Computed values

Formula	Symmetry	Method	Remark	Result
SnBeAsP	Cc, no. 9	Boltzmann equation in r2SCAN	-	relative coherence contribution to the lattice thermal conductivity at 300 K (BTE, r2SCAN) 0.11 %; κph anisotropy ratio (max/min, 300 K, r2SCAN-BTE) 1.11; minimum over directions of the lattice thermal conductivity κl at 300 K from r2SCAN Boltzmann transport 26.40 W/mK; average frequency-normalised phonon linewidth at 300 K (Boltzmann transport, r2SCAN) 0.40 %; lattice thermal conductivity (κxx + κyy + κzz)/3 at 300 K in r2SCAN 27.98 W/mK
Pd5Sc6	Immm, no. 71	r2SCAN+DMFT at 600 K with a fixed double counting	with mostly assumed scattering	κel (DMFT, PM phase, T = 600 K) 30.3 W/mK
Mg2CaAs2	P-3m1, no. 164	r2SCAN+rVV10	-	enthalpy of formation -1.14 eV/atom
Ga6Co5Mn	P4/mmm, no. 123	r²SCAN	-	crystallographic density Dx 8.85 g/cm^3; energy relative to the most stable decomposition products 29 meV per atom; cohesive energy (E_coh) 3.84 eV/atom; density of states at the Fermi level 0.34 per eV per atom